Crystal & Space group & Case & Method & Remark & Result \\
\hline
tetragonal Cu2Pt9Ta & P4/mmm & - & r2SCAN & - & density of states within about 0.4 eV of the Fermi level 0.822 states/eV per atom \\
monoclinic Ag3Au2In2 (001) & C2/m & thickness t = 13.1 Å & r²SCAN+SOC & doubtful: it includes the strain energy of another functional's geometry & surface energy 0.8 J/m² \\
monoclinic Ge2NiSr2 (010) & C2/m & thickness t = 6.4 Å & PBEsol & - & surface energy 1.0 J/m² \\
monoclinic NO3Sc3 & P21/m & H-on-O substitution (HO) (site 3 of 3), 1 in every 12 substituted & r²SCAN+rVV10 & - & substitution energy 5.8 eV \\
triclinic Br6GaRb & P1 & Cl-on-Br substitution (ClBr) (site 1 of 6), 2.78% Cl-doped & HISS & - & theoretical widest gap near the Fermi level 3.980 eV; theoretical gap between filled and empty levels 3.980 eV \\
rhombohedral As3B7P2Sb2 & R3m & Ni-on-B substitution (NiB) (next to 1 As and 3 P), 1 in every 28 substituted & LDA & doubtful & net spin moment of the cell 0.000 μB; largest spin moment on one atom 0.000 μB \\
CoNiCuAl2 & P3m1 & (11-20) surface, 5.9 Å film & r²SCAN+rVV10 & - & density of states within about 0.2 eV of the Fermi level 0.701 states/eV per atom \\
kesterite-type Cu2MgSe4Sn & - & Ga-on-Sn substitution (GaSn), 1 in every 4 substituted & PBEsol & - & theoretical gap between filled and empty levels 0.000 eV \\
trigonal Cr4Mo2V3 (10-10) & P-3m1 & thickness t = 10.8 Å & HSE06 & - & density of states within about 0.2 eV of the Fermi level 0.509 states/eV per atom \\
rhombohedral AlLu3O6 & R-3 & neutral Al antisite on the Lu site (AlLu), calculated in a cell of 40 atoms & r2SCAN & - & mean outward shift of the defect site's first shell of neighbours -0.178 Å; largest shift of a host atom 0.254 Å \\
trigonal Cl6InNiRb & P312 & neutral interstitial In (In(i)), vs. pure elements, 27 atoms/cell & MACE-MPA-0 (machine-learned potential) & - & formation energy 0.2 eV \\
orthorhombic Cd2MgSSe2 (010) & Immm & thickness t = 11.0 Å & PET-OMat-S (machine-learned potential) & - & surface energy 0.2 J/m² \\
orthorhombic CdSbTl (010) & Pnma & thickness t = 4.9 Å & r2SCAN & - & mean distance to the nearest neighbour 2.907 Å; distance between the film's outermost nuclei 2.880 Å; shortest distance between two atoms 2.782 Å \\
monoclinic AlGaNSb (010) & Cc & thickness t = 3.7 Å & HSE06 & - & ionization potential 5.6 eV \\
D022 niobium trialuminide & - & Co-on-Nb substitution (CoNb), 1 in every 9 substituted & r2SCAN & - & density of states within about 0.4 eV of the Fermi level 0.201 states/eV per atom \\
eulytite (bismuth orthosilicate) & - & Se-on-Si substitution (SeSi), 1 in every 6 substituted & r2SCAN & doubtful: two programs disagree under PBEsol & substitution energy 8.3 eV \\